PBEsol run on CsCl-type BaTe, at 6 GPa (remark: doubtful: two programs disagree under PBEsol) finished: κl,avg (300 K) = 5.189 W/(m K), κl,avg (300 K, no isotope scattering) = 5.262 W/(m K)
PBEsol run on Bi1 Li12 Sb3 (Pm3̄m, no. 221) finished: κl,avg (300 K) = 2.294 W/(m K), κl,avg (300 K, no isotope scattering) = 2.309 W/(m K)
PBEsol run on ScTaO4 (P21/c) (remark: doubtful: two programs disagree under PBEsol) finished: κl,avg (300 K) = 8.923 W/(m K), κl,avg (300 K, no isotope scattering) = 8.926 W/(m K)
PET-MAD-S 1.6 (machine-learned potential) run on ordered Mg₀.₅Zn₀.₅O (Pmmn, no. 59), (100) biaxial strain, ε = +3% finished: κl,avg (300 K) = 6.918 W/(m K), κl,avg (300 K, no isotope scattering) = 6.989 W/(m K)